r²SCAN+rVV10 with HSE06 band edges gives a palmierite-type Sr3V2O8(0001)/trigonal CaMg2N2(0001) junction a ΔE_v (Sr3V2O8 relative to CaMg2N2) of -3.60 eV and a ΔE_c (Sr3V2O8 relative to CaMg2N2) of -1.67 eV.
r²SCAN+rVV10 with HSE06 band edges gives P63/mmc LiNbO2(0001) on Fm-3m K2Te(111) a ΔE_v (LiNbO2 relative to K2Te) of 2.21 eV and a ΔE_c (LiNbO2 relative to K2Te) of 1.79 eV.
r²SCAN+rVV10 predicts that Pm-3m RuAl(110) on R-3m CuInO2(01-12) (remark: this method failed a lab check: work of separation) has an interface separation energy of 1.97 J m⁻².
r²SCAN+rVV10 with HSE06 band edges predicts that a tetragonal Mo2N(001) contact on B1 MgO(100) (remark: this method failed a lab check: a barrier's change between two metals on one substrate) has a φ_Bn of 1.81 eV and a φ_Bp of 4.88 eV.